Simulation summary

compound	space group	system	functional	remark	result
edge Si-H bond cleavage of Si(OH)-H by NH2O⁻ in water, on a ten-atom Si cage terminated with H like a (100) face (silicon cluster model)	-	3 further explicit waters, etchant at 1 mol/L, associative path	PBE0-D3(BJ)/SMD//B3LYP-D4	this method missed its lab check	Gibbs energy of the reactant complex relative to the separated reactants (25 °C) -22.8 kJ/mol; Gibbs energy of the first transition state relative to the separated reactants (Si-O forms and H transfer, 25 °C) 19.6 kJ/mol; Gibbs energy of the intermediate relative to the separated reactants (adduct, 25 °C) -9.7 kJ/mol; Gibbs energy of the second transition state relative to the separated reactants (Si-H breaks and 2 H transfers, 25 °C) 32.7 kJ/mol; Gibbs energy of the product complex relative to the separated reactants (25 °C) -83.8 kJ/mol
α-In2Se3-type Ga2Se2Te QL, atomic order Se-Ga-Se-Ga-Te (bottom first)	-	the polar form is the one with its fourfold metal below, in a form that is polar, but stacked as AbBaC, on its own relaxed lattice	r²SCAN	not checked against measurements; the gap closes away from the polar form, so it's sensitive to the k-mesh	energy relative to the polar form 11.03 meV per 5-atom cell
zinc-blende gallium arsenide	F-43m	interstitial Ti atom (Ti_i), net spin 2 μB at charge +2 and 3 μB at charge +1	HISS	such values missed their lab check	vertical emission energy if radiative (electron capture at charge +2) 0.79 eV; vertical photoionization energy (electron release from charge +1) 1.04 eV; vertical emission energy if radiative (hole capture at charge +1) 0.68 eV; vertical photoionization energy (hole release from charge +2) 0.93 eV
cubic SrTiO3	Pm-3m	Sc on Sr's site, with the pure elements as reservoirs	r2SCAN with HSE06 band edges	not checked against measurements	formation energy with Fermi level in mid gap -0.85 eV; most stable charge with Fermi level in mid gap 1 e
surface reaction SiH3Cl* → SiH3* + Cl* on silicon-terminated TaSi2(10-12) precovered with 3.9 N(CH3)2/nm²	-	1.53 nm² cell	harmonic transition-state theory on RPBE//rev-vdW-DF2	a pose with a barely broken bond is lower; an adsorbed state may be short-lived; the layer rearranges into a higher form than its reference, and a lower one may exist; the reactant is unbound in this method, so this means little	log10 of the forward rate constant in s⁻¹ (200 °C) -10.2; log10 of the forward rate constant in s⁻¹ (300 °C) -6.6; log10 of the forward rate constant in s⁻¹ (400 °C) -4.0
the reaction Al(CH3)3I* → Al(CH3)3* + I* on Al-terminated Al3Ta(110) precovered with 8.6 C per nm²	-	1.4 nm² cell	optB88-vdW//rev-vdW-DF2	the same calculation in rev-vdW-DF2 missed its lab check on clean surfaces' barriers; the layer has a lower arrangement that the search missed; the surface itself rearranges; counts from the reactant's rearranged layer; may include a further rebuilding of the surface; the saddle is mainly another motion than the bond's breaking; the clean surface's value is doubtful	energy of the transition state less that on the clean surface, both relative to the gas -0.85 eV
monoclinic hafnium oxide	-	Ca–Al complex (Ca_Hf–Al_Hf), charge -3, atom: Ca with 7 O at 2.21 to 2.48 Å, part of the defect	PBEsol ΔSCF on r2SCAN geometries	such values missed their lab check, which had only other elements	core-level Ca 2p binding-energy shift (relative to Ca on Hf's site at charge -2) 0.10 eV
OH on Pt(111) precovered with 0.25 ML O in fcc sites, (2×2) cell	-	coverage 0.94 per nm², intact	vdW-DF2	not checked against measurements	adsorption energy (negative if bound) -1.98 eV